Simulation summary

Within rev-vdW-DF2, Ti(NH3)Cp adsorbed on N/Ti-terminated TiN(100) is found to have a shortest bond from adsorbate Ti to surface N of 1.94 Å, a shortest bond from adsorbate Ti to surface Ti of 2.90 Å, a longest Ti-C bond length within the adsorbate of 2.41 Å, a longest C-C bond length within the adsorbate of 1.44 Å and a Ti-N bond length within the adsorbate of 2.25 Å.

rs-MgO ((001)-oriented film under +2% biaxial strain, space group I4/mmm, pseudocubic setting with a ≤ b) was studied in PBEsol (remark: the same calculation in PBEsol on the r2SCAN+rVV10 structure missed its lab check), where its optical permittivity along a equals 3.24, its optical permittivity along b equals 3.24 and its optical permittivity along c equals 3.16.

the gas-phase ion-pair formation e⁻ + Zr(vinyl)Cl3 → Zr(vinyl)Cl2⁺ + Cl⁻ + e⁻ was studied in CCSD(T)//ωB97X-D3(BJ) (remark: not checked against measurements), where its thermochemical threshold energy at 0 K equals 8.44 eV.

gaseous SiClI (name: chloroiodosilylene) was studied in ωB97M-V//ωB97X-D3(BJ), where its I 5p share of the orbital emptied by vertical ionization equals 41 %, its Si 3s share of the orbital emptied by vertical ionization equals 23 %, its Si 3p share of the orbital emptied by vertical ionization equals 21 %, its Cl 3p share of the orbital emptied by vertical ionization equals 12 % and its root-mean-square radius of the orbital emptied by vertical ionization equals 2.1 Å.

Within CCSD(T) with measured sublimation enthalpies and rev-vdW-DF2's formation energy of the solid, the reaction RhCp(CO)2(g) + 2 AlH3(N(CH3)3)(g) → RhAl(s) + AlCp(g) + 2 N(CH3)3(g) + 2 CO(g) + 3 H2(g) is found to have a reaction enthalpy at 298 K of -0.45 eV.

Within r²SCAN molecular dynamics, the recoil ejection of SiH3 from the surface of initially bare Si(100), with buckled dimers (p(2×2)), then modified (added H: 13.5 per nm²) (kick along the outward normal to the group SiH3 as a whole, which has 1 Si-Si bond to the surface and whose Si lies 0.90 Å below the highest atom, 1.18 nm² cell at 0 K, one trajectory after a recoil of 3.858 eV) is found to have a force pulling the SiH3 back (at 10.62 fs) of 2.03 eV/Å, a force pulling the SiH3 back (at 23.44 fs) of 1.99 eV/Å, a force pulling the SiH3 back (at 38.84 fs) of 1.69 eV/Å, a force pulling the SiH3 back (at 63.04 fs) of 0.86 eV/Å and a force pulling the SiH3 back (at 96.04 fs) of 0.24 eV/Å.

the reaction C2H5* → CH3CH* + H* on Mo/N-terminated β-Mo2N(001) was studied in RPBE//rev-vdW-DF2, where its activation barrier from the adsorbed reactant equals 0.80 eV.

Within r²SCAN on HSE06 geometries, Mg on Ga's site in β-Ga2O3 (C2/m) (charge 0, spin 1/2, on the Ga site with 6 O at a mean 2.00 Å, about C1 symmetry, nucleus: Ga with 4 O at 1.81 to 1.86 Å, 3.29 Å from the atom with the most spin) is found to have a quadrupole coupling eQVzz/h of ⁶⁹Ga of 17.5 MHz and a net spin on the atom (in its Voronoi cell) of -0.002 electrons.

CH3NH2 on the mixed aluminum/nickel-terminated NiAl (110) surface was studied in rev-vdW-DF2 (remark: this method missed its lab check on binding energies), where its harmonic free energy of adsorption at 10 Pa (200 °C) equals 0.17 eV, its harmonic free energy of adsorption at 10 Pa (300 °C) equals 0.41 eV and its harmonic free energy of adsorption at 10 Pa (400 °C) equals 0.65 eV.

substitutional N on the O site in amorphous In-Zn-O (In:Zn = 2:1) (O site originally coordinated by four In atoms at 2.13, 2.17, 2.18 and 2.24 Å) was studied in HSE06 (remark: a learned potential made the glass; not checked against measurements, and a related check on crystals missed; a single hole may be bound too weakly; one site in one model), where its transition level below conduction band (+1/0) equals -0.13 eV, its transition level below conduction band (0/-1) equals 0.40 eV, its transition level above valence band (+1/0) equals 1.95 eV and its transition level above valence band (0/-1) equals 1.41 eV.

The reaction Hf(OiPr)4 → C12H27HfO4* + H* (by C-H scission; Hf(OiPr)4 = tetraisopropoxohafnium) on clean C54-TiSi2(001) surface (1.57 nm² of surface per supercell) was studied in optB88-vdW//r²SCAN+rVV10 (remark: r2SCAN+rVV10 missed its lab check on barriers; the slab has a lower form), where its transition-state energy (relative to the separated reactants) equals -2.96 eV.

An F atom (bonded to Si of the surface; one of 3 alike) of reacted SF6 (split into F3S (on Co) and 3 × F (on Si)) on CoSi2(111) without adsorbates, its outer trilayer consisting of one Co plane between two Si planes (surface coverage 0.91 nm⁻²) was studied in r²SCAN ΔSCF on r²SCAN+rVV10 geometries (remark: its lab check passed, but had no case like this; other products may be lower), where its core-level F 1s binding energy (from the Fermi level, calibrated to one measured line) equals 684.74 eV.

Within rev-vdW-DF2//r²SCAN+rVV10, the reaction OH* + BuPO3H2 → O2P(OH)Bu* + H2O (BuPO3H2 = butylphosphonic acid) on amorphous HfO2 surface bearing 6.7 OH groups per nm² (1.19 nm² of surface per supercell) (remark: r2SCAN+rVV10 missed its lab check on barriers; a higher saddle may lie on the way; a lower path may exist; one patch of a glass that a learned potential made) is found to have an activation barrier (from the adsorbed state) of 0.13 eV, a transition-state energy (relative to the separated reactants) of -1.78 eV and a largest barrier from a minimum on the path itself of 0.24 eV.

Within DD-r²SCAN + one-dimensional multiphonon theory with HSE06 coupling, P on O's site in InGaZnO4 (P2/m) (with its cations ordered, on the O site with 2 Ga + 2 Zn neighbours at a mean 2.03 Å, net spin 1 μB at charge 0 and 0 μB at charge -1, in a metastable form at charge -1) (remark: one charge is never the lowest (negative U); such values missed their lab check badly, and real capture can be far faster) is found to have a direct multiphonon capture cross-section at 300 K (electron capture at charge 0) of 1.9e-15 cm².

Within HSE06 on r²SCAN geometries, the P42/mnm phase of SnO2 containing 1.7×10²¹ cerium atoms per cm³ in place of 6.25% of its tin atoms (periodic dopants in charge state q = 0, undoped lattice parameters from r2SCAN, w/o SOC) (remark: not checked against measurements) is found to have a mean energy of the Ce f level in the conduction band (above the valence band edge) of 4.45 eV, a bottom of the Ce f level in the conduction band (above the valence band edge) of 4.21 eV, a top of the Ce f level in the conduction band (above the valence band edge) of 4.79 eV, a filling of the Ce f level in the conduction band of 0.0 % and a share on Ce of the Ce f level in the conduction band of 91 %.

Within LAK on r²SCAN geometries, an O atom (bonded to 2 In and 1 Zn; 3.73 Å from the defect) at interstitial H (charge -1; as a hydroxyl; nearest metals In at 2.5 Å, In at 2.6 Å, Zn at 2.6 Å, Zn at 2.7 Å and In at 2.9 Å) in In-Ga-Zn oxide (amorphous, 5:1:6 metal atomic ratio) (remark: such values missed their lab check; a learned potential made the glass; it may ionize in a larger cell; metals trap two of the electrons, and in HSE06 such forms are almost never as stable as charge +1; includes a lasting rearrangement of the glass) is found to have a quadrupole coupling C_Q of ¹⁷O of 3.03 MHz.

the gas-phase ion-pair formation e⁻ + BBr3(CO) → BBr2(CO)⁺ + Br⁻ + e⁻ was studied in r²SCAN-D4//ωB97X-D3(BJ) (remark: not checked against measurements), where its thermochemical threshold energy at 0 K equals 7.30 eV.

N bound to a monovacancy in Nb (niobium) (Im-3m) (relative to the vacancy-free host, N adjacent to 6 Nb, NH3 as N source and H2 as by-product) was studied in r²SCAN+rVV10 on rescaled r²SCAN geometries (remark: not checked against measurements), where its solution energy (without zero-point energy) equals 0.67 eV and its solution energy (with zero-point energy from r2SCAN) equals 0.25 eV.

Within r2SCAN, an In atom (neighbours O at 2.04, 2.10, 2.11 and 2.18 Å; nearest metal Zn at 2.92 Å; 2.57 Å from the defect) at an O vacancy (charge +1; the missing O was bonded to 3 In and 1 Zn; nearest metals In at 2.1 Å, Zn at 2.2 Å, In at 2.2 Å, In at 2.6 Å and Ga at 3.3 Å) in In-Ga-Zn oxide (amorphous, 2:1:1 metal atomic ratio) (remark: not checked against measurements; a learned potential made the glass; it may ionize in a larger cell; this method's Ga and In couplings were 30 to 70% too small in two measured radicals; the isotropic part lacks core polarization; this form is never the stable one in HSE06) is found to have an isotropic ¹¹⁵In hyperfine coupling of 263 MHz, a principal ¹¹⁵In hyperfine value (smallest in size) of 261 MHz, a principal ¹¹⁵In hyperfine value (middle in size) of 261 MHz and a principal ¹¹⁵In hyperfine value (largest in size) of 267 MHz.

Within r2SCAN, a Zn atom (bonded to 4 O; 2.18 Å from the defect) at interstitial H (charge +1; as a hydroxyl; nearest metals Zn at 2.2 Å, Ga at 2.5 Å, In at 2.6 Å, In at 2.9 Å and In at 2.9 Å) in amorphous In-Ga-Zn oxide (In:Ga:Zn = 3:1:2) (remark: not checked against measurements; a learned potential made the glass; without the cell's charged background, about 0.2 eV higher per unit of positive charge; with the core hole its sign may differ) is found to have an initial-state Zn 1s binding-energy shift (relative to its element's mean in the defect-free film) of -0.10 eV and an initial-state Zn 1s binding-energy shift (relative to the same atom without the defect) of 0.27 eV.

Ti-site-substituted SrTiO3 in the perovskite structure (1 Zr per 4 f.u.) (coherent epitaxial (110) film on SrRuO3, P1 symmetry, pseudocubic a ≤ b, single-domain state at 0 K and constant strain) was studied in LDA (remark: the same calculation in r2SCAN+rVV10 missed its lab check; a very soft mode makes the permittivity uncertain normal to the film; for one orientation of the dopants; the cell is polar, so this may be a frozen ferroelectric's response; omits the quantum motion that keeps real SrTiO3 non-polar), where its mean static permittivity equals 148, its static permittivity normal to the film equals 173, its static permittivity along a equals 131, its static permittivity along b equals 194 and its static permittivity along c equals 121.

the reaction TaBr5* + AlCl2* → TaBr4* + AlBrCl2* on Al-terminated Al3Ta(110) was studied in harmonic transition-state theory on optB88-vdW//rev-vdW-DF2 (remark: the same calculation in rev-vdW-DF2 missed its lab check on barriers; further bonds break past the saddle), where its log10 of the forward rate constant in s⁻¹ (200 °C, per site at unit coverages) equals 12.6, its log10 of the forward rate constant in s⁻¹ (300 °C, per site at unit coverages) equals 12.6, its log10 of the forward rate constant in s⁻¹ (400 °C, per site at unit coverages) equals 12.5 and its log10 of the backward rate constant in s⁻¹ (300 °C, per site at unit coverages) equals -0.8.

an isolated pair of neutral Nb and Hg atoms (lowest electronic state found) was studied in scalar-relativistic r²SCAN, where its highest occupied orbital energy (0.35 Å apart) equals -3.06 eV, its highest occupied orbital energy (0.4 Å apart) equals -2.55 eV, its highest occupied orbital energy (0.45 Å apart) equals -2.21 eV, its highest occupied orbital energy (0.5 Å apart) equals -3.14 eV, its highest occupied orbital energy (0.6 Å apart) equals -3.35 eV and its highest occupied orbital energy (0.7 Å apart) equals -3.91 eV.

Within HSE06 (partly with r²SCAN force constants) + T-matrix, a silicon substitutional (Si_Ge) in Ge (germanium) (zero net charge) (remark: not checked against measurements) is found to have a resonant phonon-scattering frequency of 3.7 THz.